| compound | space group | case | theory | remark | result |
|---|---|---|---|---|---|
| ScMnGe(001) surface | P4/nmm | 20.2 Å thick film | r2SCAN | doubtful | vacuum work function 2.90 eV |
| MnCoCdSi | P4mm | - | r²SCAN+rVV10 | - | N(E) within ~0.2 eV of EF 0.361 states/eV per atom; average vF 4.557 10⁵ m/s; spin polarisation of the electronic states near the Fermi level -15.53 %; largest on-site spin moment 3.011 Bohr magnetons |
| Pt₄Ni₃Ga(100) surface | I4/mmm | 9.6 Å thick film | HSE12s | doubtful: the cells may be in different spin or electronic states, so their differences needn't come from the stated change | N(E) within ~0.2 eV of EF 0.232 states/eV per atom; spin polarisation of the electronic states near the Fermi level -9.93 %; largest on-site spin moment 1.687 Bohr magnetons |
| rutile-type iridium oxide | - | Ir-site Be (Be_Ir), 1 out of 8 | PBEsol | - | substitution energy -2.57 eV |